DFT results

We ran HSE on RbAuSe3 [C2/c] and found that its calculated least direct gap is 1.20 eV.
We ran GGA-PBE on SrSi2O5 [C2/c, #15] and found that its volume is 11 Å³/atom.
When Lu3CuZn2In3H [P-6, #174] (no spin) is calculated with r²SCAN, the volume is 18 Å³/atom.
When CoMoO(PO4) [C2/c, #15] is calculated with r²SCAN, the calculated least direct gap is 0.16 eV.
When Cs2Hg3Te4 [P42/mbc, #135] is calculated with HSE, the calculated least direct gap is 1.99 eV.
We ran GGA-PBE on ZrSnO3 [C2/m, #12] and found that its net moment is 0.0 μB/atom.
We ran r2SCAN+U+rVV10 on Cr2O3F [Amm2, #38] and found that its largest atomic moment is 2.18 μB, its magnetisation is 0.98 T, its size of the spin polarisation at Fermi level is 100 % and its lead of parallel spins over the best other order is 8.9 meV per magnetic atom.
When KAgC2O5 [P21, #4] is calculated with r2SCANh, the energy of formation is -1.4 eV/atom.